Calculated properties

[DFT (r2SCAN)] titanium tantalum nitride (Ti5TaN6) (C2/m), (131) surface: r2SCAN molecular adsorption energy of H2O = -0.70 eV
[a hydrogen-like model (on r2SCAN's band mass)] Hg2CuBSe4 (I-4), vacancy on the Cu sublattice (V_Cu) (remark: a hydrogen-like estimate): defect acceptor ionization energy E_A − E_V calculated with HSE06 = 0.02 eV, deepest defect level from the nearest band edge (HSE06) = 0.02 eV
[DFT (r2SCAN)] intermetallic Ti2TaPt5 (Ibam), (100) surface: surface formation energy = 2.08 J m-2
[r2SCANh] aluminum vanadium oxide (Al4V2O9) (P-3c1): formation energy from the elements = -3.14 eV/atom
[r2SCAN+rVV10] intermetallic SrMg (Pm-3m), (110) surface: surface formation energy = 0.60 J m-2
[derived from HSE06, and from the study of doping limits (r2SCAN, against HSE06's band edges)] sphalerite ZnTe: separation of the n-type and p-type Fermi-level pinning energies = 2.35 eV
[DFT (r2SCAN)] YNi2Ge2 (I4/mmm): formation energy from the elements = -0.72 eV/atom
[DD-r2SCANH with spin-orbit coupling] ordered Hg0.5Cd0.5S (P-4m2): DD-r2SCANH minimum direct gap minus fundamental gap = 0.00 eV
[DFT (r2SCAN)] intermetallic AuIn3 (P42/n), (210) surface (remark: perhaps lowered by a distortion): surface formation energy = 0.44 J m-2
[DFT (r2SCAN)] YN (F-43m) (remark: no self-trapped carrier was found): STH binding energy = 0.00 eV
[DFT (r2SCAN)] Ba2Sc2O5 (Pbam): self-trapped electron level depth = 1.75 eV, electron self-trapping energy = 0.22 eV, depth of the small electron polaron state localised on barium = 0.00 eV
[DFT (r2SCAN)] intermetallic Ba3Bi5 (Fdd2): elongation of the equilibrium crystal shape = 1.06, degree of flatness of the equilibrium particle shape = 1.15, fractional area of the dominant set of symmetry-equivalent faces on the Wulff polyhedron = 31 %, area-averaged γ of the equilibrium crystal shape (ECS) = 0.39 J m-2, formation energy of a 5 nm nanoparticle = -0.764 eV/atom, Wulff shape sphericity Ψ = 0.95
[DFT (r2SCAN)] scandium tin boride (Sc3SnB) (Pm-3m), (100) surface (remark: on the Sc2B side of (100), C next to Sc, H to B and Sc): activation barrier E_a for CH4(ads) dissociation calculated with the r2SCAN functional = 0.47 eV, energy barrier for dissociating gaseous CH4 on the surface (r²SCAN) = 0.401 eV, E_ads(dissociated CH4, adjacent fragments, r2SCAN) = -1.22 eV, DFT-r2SCAN transition-state energy for bond cleavage in CH4 = 0.40 eV
[DFT (r2SCAN)] intermetallic Y5Ga3 (P63/mcm): magnetization M = 0.11 μB/atom
[r2SCAN+U] copper cadmium manganese oxide (Cu32Cd15MnO64) (I-4) (remark: the magnetic order is undecided): largest site-resolved magnetic moment = 4.26 μB, magnetisation μ_0M = 0.05 T
[the study of doping limits (r2SCAN, against HSE06's band edges)] NaBa3NbO6 (R-3c): n-type doping limit below the conduction band minimum = -0.03 eV, E_pin(p-type) − E_VBM = 0.90 eV